Computed values

transition state for the gas-phase ligand-exchange reaction Co(CH<sub>2</sub>CHCH<sub>2</sub>)(CO)<sub>3</sub> + AlI<sub>3</sub> → CoI(CO)<sub>3</sub> + Al(CH<sub>2</sub>CHCH<sub>2</sub>)I<sub>2</sub>, spin multiplicity 1, reaction step 1/2 / ωB97X-D3(BJ) / Co–C distance (bond broken in the reaction): 2.01 angstrom / Mayer bond order of the reaction's scissile Co–C bond: 1.62 / Al–I distance (bond broken in the reaction): 2.49 angstrom / Mayer bond order of the reaction's scissile Al–I bond: 1.10 / distance between the Co and I atoms that become bonded in the reaction: 4.01 angstrom / Mayer bond order of the Co–I bond formed in the reaction: 0.00
transition state for protolytic elimination of CH<sub>3</sub>CHCH<sub>2</sub> from Co(CH<sub>2</sub>CHCH<sub>2</sub>)(CO)<sub>3</sub> + HN(CH<sub>3</sub>)<sub>2</sub> to form Co(N(CH<sub>3</sub>)<sub>2</sub>)(CO)<sub>3</sub> in the gas phase, reaction path with 2S+1 = 1 / ωB97X-D3(BJ) / breaking Co–C bond length: 2.25 angstrom / Mayer bond order of the scissile cobalt–carbon bond: 0.69 / breaking H–N bond length: 1.37 angstrom / Mayer bond order of the scissile hydrogen–nitrogen bond: 0.30 / Co-N distance (forming bond): 1.95 angstrom / MBO of the forming Co–N bond: 0.65
product complex of the gas-phase reaction CoCp2 + C6H5OH → Co(OC6H5)Cp + CpH, doublet; second reactant: a molecular model of a phenolic hydroxyl; surface modeled: an oxidised carbon mask, or a resist / ωB97X-D3(BJ) / Co–C distance (bond broken in the reaction): 2.11 angstrom / Mayer bond order of the reaction's scissile Co–C bond: 1.08 / H–O distance (bond broken in the reaction): 4.51 angstrom / Mayer bond order of the reaction's scissile H–O bond: 0.00 / distance between the Co and O atoms that become bonded in the reaction: 1.82 angstrom / Mayer bond order of the Co–O bond formed in the reaction: 0.82